[RPBE ΔSCF on r²SCAN+rVV10 geometries] clean Ru(0001), Pt atom (in C2H6Pt; bonded to 2 C, and to 3 Ru of the surface) of reacted Pt(MeCp)Me3 (split into C2H6Pt (on Ru), C6H7 (on Ru) and CH3 (on Ru)), coverage 0.99 per nm² (remark: not checked against measurements; other products may be lower; less sure for a transition metal in a compound): core-level Pt 4f7/2 binding-energy shift (relative to Pt bonded to 8 C in gaseous Pt(MeCp)Me3, after adding the adsorbate-free surface's work function) = -2.19 eV